1. Cr2GeC [P63/mmc]: PBEsol shear modulus 80 GPa, Young's modulus 212 GPa; vs experiment: Cr2GeC (211 MAX phase, P63/mmc): shear modulus = 80 GPa, Young's modulus = 208 GPa
2. ZnGaAlSe$_4$ [I$\bar{4}$]: r2SCAN+rVV10 shear modulus 29 GPa, Young's modulus 72 GPa
3. Ti5Mn2In3 [P4/mmm]: r2SCAN shear modulus 48 GPa, Young's modulus 124 GPa
4. LiAgFe$_2$Te$_4$ [I$\bar{4}$]: r2SCAN+rVV10 shear modulus 10 GPa, Young's modulus 26 GPa
5. Li$_2$Ba$_4$MgIrO$_6$F$_6$ [I4/mmm]: r2SCAN+rVV10 shear modulus 65 GPa, Young's modulus 160 GPa
6. AlAsO$_4$ (aluminium arsenate) [I$\bar{4}$]: r2SCAN+rVV10 shear modulus 18 GPa, Young's modulus 44 GPa
7. Ti$_2$VGa [Fm$\bar{3}$m]: r2SCAN shear modulus 58 GPa, Young's modulus 151 GPa
8. Cr3IrS6 [R-3]: r2SCAN shear modulus 59 GPa, Young's modulus 145 GPa
9. orthorhombic NiGe [Pnma]: r2SCAN shear modulus 71 GPa, Young's modulus 184 GPa
10. SrOs2O6 [P-31m]: r2SCAN shear modulus 41 GPa, Young's modulus 110 GPa
11. LiCuMg$_3$Ni$_3$O$_8$ [C2/m]: r2SCAN+U shear modulus 94 GPa, Young's modulus 239 GPa
12. LiV$_2$O$_2$F$_2$ [I4$_1$md]: r2SCAN+U shear modulus 37 GPa, Young's modulus 97 GPa
13. WMnIr$_2$ [Pmm2]: r2SCAN shear modulus 126 GPa, Young's modulus 327 GPa
14. InSbTe [R-3m]: r2SCAN+rVV10 shear modulus 14 GPa, Young's modulus 35 GPa
15. WOCl$_3$ (tungsten(V) oxytrichloride) [P$\bar{4}$2$_1$m]: r2SCAN+U+rVV10 shear modulus 14 GPa, Young's modulus 35 GPa
16. ScNbFe$_3$Al [R3m]: r2SCAN shear modulus 77 GPa, Young's modulus 193 GPa
17. W7Mo [R-3m]: r2SCAN shear modulus 158 GPa, Young's modulus 406 GPa
18. PdBi2 [I4/mmm]: r2SCAN shear modulus 13 GPa, Young's modulus 37 GPa
19. Li$_3$FeN$_2$ (lithium nitridoferrate(III)) [Cmce]: r2SCAN shear modulus 77 GPa, Young's modulus 182 GPa
20. ZrW$_4$B$_5$ [Cmcm]: r2SCAN shear modulus 203 GPa, Young's modulus 503 GPa
21. Zr$_6$Ta$_2$NbC$_2$N$_7$ [R$\bar{3}$m]: r2SCAN shear modulus 178 GPa, Young's modulus 440 GPa
22. HfZn$_3$ [Cmcm]: r2SCAN shear modulus 68 GPa, Young's modulus 172 GPa
23. Al$_6$NbW$_2$O$_9$ [P$\bar{3}$], no spin: r2SCAN shear modulus 120 GPa, Young's modulus 308 GPa
24. MgAl2Se4 [I-4]: r2SCAN+rVV10 shear modulus 21 GPa, Young's modulus 55 GPa
25. Cd$_5$Mn$_2$Fe$_8$Ga$_6$S$_{28}$ [I$\bar{4}$2m]: r2SCAN shear modulus 19 GPa, Young's modulus 50 GPa
26. Ni$_7$Fe$_{22}$O$_{40}$ [C2]: r2SCAN+U shear modulus 73 GPa, Young's modulus 195 GPa
27. Fe$_2$WO$_6$ [P$\bar{3}$1m]: r2SCAN shear modulus 125 GPa, Young's modulus 320 GPa
28. Sr$_2$NiIrO$_6$ [C2/m]: r2SCAN+U shear modulus 41 GPa, Young's modulus 114 GPa
29. Ti$_3$V$_2$Fe$_{10}$Sn$_2$Ge$_2$Sb [I4/mmm]: r2SCAN shear modulus 86 GPa, Young's modulus 215 GPa
30. MgAlNbWN$_4$ [Pmma]: r2SCAN shear modulus 230 GPa, Young's modulus 548 GPa
31. Sr$_3$MnGe$_4$As$_2$ [P$\bar{3}$m1]: r2SCAN shear modulus 29 GPa, Young's modulus 73 GPa
32. CdGa6GeAs8 [Imm2]: r2SCAN shear modulus 40 GPa, Young's modulus 100 GPa